DFT results

hybrid DFT (HSE06) run on Ba3(Te2O5)(TeO3)Br2 (No. 62) finished: calculated band-gap energy = 4.50 eV
hybrid DFT (HSE06) run on LiErF4 (I41/a) (remark: 4f levels left out) finished: calculated band-gap energy = 10.30 eV
hybrid DFT (HSE06) run on CaFe2Cl6 (No. 12) finished: calculated band-gap energy = 3.41 eV
DFT (r2SCAN) run on BaZn2In (No. 160) finished: calculated band-gap energy = 0.00 eV
hybrid DFT (HSE06) run on KGaOS (Pmc21) finished: calculated band-gap energy = 3.73 eV
hybrid DFT (HSE06) run on ZnGa2TeSe3 (No. 1) finished: calculated band-gap energy = 2.19 eV
r²SCAN+rVV10 run on Rb3Ag2HgCl9 (No. 164) finished: calculated band-gap energy = 0.00 eV
hybrid DFT (HSE06) run on Li2Ba2UN4 (No. 12) finished: calculated band-gap energy = 1.94 eV
DFT (r2SCAN) run on Pt2In2Ga (No. 71) finished: calculated band-gap energy = 0.00 eV
hybrid DFT (HSE06) run on Ni2RhCu (No. 47) finished: calculated band-gap energy = 0.00 eV
DFT (r2SCAN) run on GdBiF6 (No. 38) finished: calculated band-gap energy = 5.34 eV
r²SCAN+rVV10 run on C6H4MoN6O8Zn2 (I-42m) finished: calculated band-gap energy = 2.76 eV